| compound | symmetry | case | functional | remark | result |
|---|---|---|---|---|---|
| m-hafnium oxide | - | migration of the Si_Hf–Va_Hf pair, path: the lowest for long-range travel along one line, charge -4 | r2SCAN | a rival form or path lies close; not checked against measurements | migration barrier at a hydrostatic volumetric strain of -1.5% 4.583 eV; migration barrier at a hydrostatic volumetric strain of +1.5% 5.056 eV; diffusion barrier at +2% equibiaxial strain in the (001) plane 5.017 eV; activation energy for migration with uniaxial stress along [100] giving -1% strain 4.843 eV; activation energy for migration with uniaxial stress along [100] giving +1% strain 4.831 eV |
| zinc oxide | - | C interstitial migration, path: the lowest for long-range travel within one plane, charge +4 | r2SCAN | a rival form or path lies close; not checked against measurements | migration barrier at a hydrostatic volumetric strain of -1.5% 1.550 eV; migration barrier at a hydrostatic volumetric strain of +1.5% 1.620 eV; diffusion barrier at -2% equibiaxial strain in the (001) plane 1.462 eV; diffusion barrier at +2% equibiaxial strain in the (001) plane 1.682 eV; Em under [100] uniaxial stress at -1% strain (most favourable orientation) 1.569 eV; Em under [100] uniaxial stress at +1% strain (most favourable orientation) 1.592 eV |
| MgO | Fm-3m | B migration by the interstitial mechanism, path: the lowest for long-range travel, charge -1 | r2SCAN | the supercell may bias an open shell's anisotropy; not checked against measurements | migration barrier at a hydrostatic volumetric strain of -1.5% 3.097 eV; migration barrier at a hydrostatic volumetric strain of +1.5% 3.023 eV; minimum hopping barrier among orientations at ε_biaxial = -2% in the (001) plane 2.849 eV; minimum hopping barrier among orientations at ε_biaxial = +2% in the (001) plane 2.673 eV; Em under [110] uniaxial stress at -1% strain (most favourable orientation) 3.026 eV; Em under [110] uniaxial stress at +1% strain (most favourable orientation) 2.896 eV |
| β-silicon nitride | P63/m, hexagonal | migration of the As_N–Va_N pair, path: the lowest for long-range travel along one line, charge +1 | r2SCAN | not checked against measurements | migration barrier at a hydrostatic volumetric strain of -1.5% 4.935 eV; migration barrier at a hydrostatic volumetric strain of +1.5% 4.825 eV; diffusion barrier at +2% equibiaxial strain in the (001) plane 4.759 eV; Em under [100] uniaxial stress at -1% strain (most favourable orientation) 4.937 eV; Em under [100] uniaxial stress at +1% strain (most favourable orientation) 4.966 eV |
| sapphire (alumina) | - | migration of the F_O–Va_O pair, path: the lowest for long-range travel, charge +3 | r2SCAN | the pair may not be bound; a rival form or path lies close; not checked against measurements | migration barrier at a hydrostatic volumetric strain of -1.5% 1.602 eV; migration barrier at a hydrostatic volumetric strain of +1.5% 1.504 eV; diffusion barrier at -2% equibiaxial strain in the (001) plane 1.708 eV; diffusion barrier at +2% equibiaxial strain in the (001) plane 1.385 eV; Em under [100] uniaxial stress at -1% strain (most favourable orientation) 1.562 eV; Em under [100] uniaxial stress at +1% strain (most favourable orientation) 1.516 eV |
| diamond cubic Si | Fd-3m | B migration by the interstitial mechanism, path: the lowest for long-range travel, charge +1 | r2SCAN | a rival form or path lies close; this method missed its lab check | migration barrier at a hydrostatic volumetric strain of -1.5% 0.894 eV; migration barrier at a hydrostatic volumetric strain of +1.5% 0.608 eV; minimum hopping barrier among orientations at ε_biaxial = -2% in the (001) plane 0.969 eV; minimum hopping barrier among orientations at ε_biaxial = +2% in the (001) plane 0.487 eV; Em under [110] uniaxial stress at -1% strain (most favourable orientation) 0.787 eV; Em under [110] uniaxial stress at +1% strain (most favourable orientation) 0.661 eV |
| 3C-SiC | F-43m | Zn migration by the interstitial mechanism, path: the lowest for long-range travel, charge +2 | r2SCAN | not checked against measurements | migration barrier at a hydrostatic volumetric strain of -1.5% 1.858 eV; migration barrier at a hydrostatic volumetric strain of +1.5% 1.805 eV; minimum hopping barrier among orientations at ε_biaxial = -2% in the (001) plane 1.868 eV; minimum hopping barrier among orientations at ε_biaxial = +2% in the (001) plane 1.771 eV; Em under [110] uniaxial stress at -1% strain (most favourable orientation) 1.799 eV; Em under [110] uniaxial stress at +1% strain (most favourable orientation) 1.778 eV |
| monoclinic HZO | Pc, monoclinic | N interstitial migration, an ordered alloy, path: the lowest for long-range travel along one line, charge -3 | r2SCAN | a rival form or path lies close; not checked against measurements | migration barrier at a hydrostatic volumetric strain of -1.5% 1.207 eV; migration barrier at a hydrostatic volumetric strain of +1.5% 1.332 eV; diffusion barrier at +2% equibiaxial strain in the (001) plane 1.609 eV; activation energy for migration with uniaxial stress along [100] giving -1% strain 1.195 eV; activation energy for migration with uniaxial stress along [100] giving +1% strain 1.347 eV |
| diamond (carbon) | - | F interstitial migration, path: the lowest for long-range travel, charge -1 | r2SCAN | depends on the cell's size; a rival form or path lies close; this method missed its lab check | migration barrier at a hydrostatic volumetric strain of -1.5% 0.696 eV; migration barrier at a hydrostatic volumetric strain of +1.5% 0.761 eV; minimum hopping barrier among orientations at ε_biaxial = -2% in the (001) plane 0.608 eV; minimum hopping barrier among orientations at ε_biaxial = +2% in the (001) plane 0.786 eV; Em under [110] uniaxial stress at -1% strain (most favourable orientation) 0.719 eV |
| bixbyite In2O3 | Ia-3 | Zn migration by the vacancy mechanism, path: the lowest for long-range travel, on In's site, paired with a vacancy of In, charge -4 | r2SCAN | the pair may not be bound; a rival form or path lies close; not checked against measurements | migration barrier at a hydrostatic volumetric strain of -1.5% 2.049 eV; migration barrier at a hydrostatic volumetric strain of +1.5% 1.952 eV; minimum hopping barrier among orientations at ε_biaxial = -2% in the (001) plane 1.796 eV; minimum hopping barrier among orientations at ε_biaxial = +2% in the (001) plane 1.760 eV; Em under [110] uniaxial stress at -1% strain (most favourable orientation) 1.954 eV; Em under [110] uniaxial stress at +1% strain (most favourable orientation) 1.961 eV |